DFT results

Q: What does r2SCAN+rVV10 give for Lu3NbOs4 (space group P4/mmm)?
A: The bulk elastic modulus is 188 GPa.